First-principles data

compound; space group; case; method; remark; result
MoP2; C2/m, #12; -; hybrid DFT (HSE06); -; "average DOS within approximately ±0.2 eV of the Fermi level 0.122 states/eV per atom; G_H 137.1 GPa; E_Hill 335.9 GPa; Hill-averaged Poisson ratio 0.226; speed of sound (longitudinal, polycrystalline) 7.949 km s⁻¹; transverse elastic wave velocity in the polycrystal 4.732 km s⁻¹"
Fe3Co3Ni2; P4mm; on the lattice of Fe3Co3Pt2; DFT (PBEsol); -; "average DOS within approximately ±0.2 eV of the Fermi level 1.105 states/eV per atom; spin polarization near E_F -72.64 %; maximum local spin moment 2.830 Bohr magnetons; magnetocrystalline anisotropy energy (positive for an easy axis) 0.111 meV per atom; magnetocrystalline anisotropy energy per unit volume (positive values favor an easy axis) 1.478 MJ/m³; orbital magnetic moment μ_L of the most magnetic species 0.067 Bohr magnetons"
Ti2MnIr2PdAl2; P-4m2; +1.6% biaxial strain in the (001) plane; DFT (r2SCAN); -; "average DOS within approximately ±0.2 eV of the Fermi level 0.324 states/eV per atom; average of the two in-plane principal stresses (tension taken as positive) 4.085 GPa"
Cd5Sn3; P4/mmm, #123; lattice fixed to that of In5Sn3; TM; doubtful; average DOS within approximately ±0.2 eV of the Fermi level 0.425 states/eV per atom
MgSn2Sb2; R-3m; -; hybrid DFT (HSE06); -; average DOS within approximately ±0.2 eV of the Fermi level 0.257 states/eV per atom
InSb; P6_3/mmc, #194; -; HSE12s; -; "average DOS within approximately ±0.2 eV of the Fermi level 0.434 states/eV per atom; average electron speed at the Fermi level 9.513 10⁵ m/s"
Sc6CoSe2; P-62m, #189; -; mBEEF; -; average DOS within approximately ±0.2 eV of the Fermi level 1.134 states/eV per atom
UFe2Ge2; I4/mmm, #139; under uniaxial strain of +1% in the [001] direction; optPBE-vdW; -; "average DOS within approximately ±0.2 eV of the Fermi level 1.087 states/eV per atom; spin polarization near E_F 40.67 %; maximum local spin moment 1.610 Bohr magnetons"
Ru3Ge4; C2/m, #12; lattice fixed to that of Ni3Ge4; DFT (PBEsol); -; average DOS within approximately ±0.2 eV of the Fermi level 0.565 states/eV per atom
Ni3AuO; Pm-3m, #221; -; WC; -; "average DOS within approximately ±0.2 eV of the Fermi level 1.070 states/eV per atom; G_H 52.88 GPa; E_Hill 146.3 GPa; C11 306.9 GPa; C12 161.0 GPa; C44 42.55 GPa"
LiBa2RuO6; Fm-3m, #225; -; N12; -; average DOS within approximately ±0.2 eV of the Fermi level 0.587 states/eV per atom
LuNiIn2; Cmcm, #63; (001) in-plane biaxial strain of +2.4%; SG4; -; average DOS within approximately ±0.2 eV of the Fermi level 0.410 states/eV per atom